{"compound": "decomposition of adsorbed CCN to adsorbed CN and adsorbed atomic carbon on the Pt(111) surface", "method": "rev-vdW-DF2", "remark": "not checked against measurements", "reaction energy with each species adsorbed separately [eV]": 0.31}
{"compound": "β-gallium sesquioxide", "system": "Fe(Ga)–S(O) center, charge +2, spin 5/2, on the O site with 3 Ga at a mean 1.91 Å and the Ga site with 6 O at a mean 2.00 Å, about C1 symmetry, nucleus: Fe with 5 O at 1.94 to 2.10 Å and 1 S at 2.63 Å, part of the defect and with the most spin", "method": "HSE06", "remark": "transition-metal guests' couplings missed their lab check; the orbital term is left out, and may be large", "principal value of A(⁵⁷Fe) closest to zero [MHz]": -19.3, "⁵⁷Fe hyperfine coupling constant A_2 (principal values A_1, A_2, A_3 in order of magnitude) [MHz]": -19.5, "⁵⁷Fe HFC tensor eigenvalue of greatest magnitude [MHz]": -19.8, "core contribution to A_iso(⁵⁷Fe) [MHz]": -29.5}
{"compound": "sinoite (disilicon dinitride oxide)", "system": "C(i), most stable configuration on the diffusion path", "method": "r2SCAN", "remark": "a rival form or path lies close; not checked against measurements", "relaxation volume of the defect with charge 0 [Å3]": 7.5}
{"compound": "gas-phase ion-pair formation e⁻ + Cu(dmae)2 → Cu(dmae)⁻ + dmae⁺ (rearranged) + e⁻", "system": "dmae: 2-dimethylaminoethoxo", "method": "r2SCAN-D4//ωB97X-D3(BJ)", "remark": "not checked against measurements", "E_th (thermochemical, 0 K) [eV]": 8.19}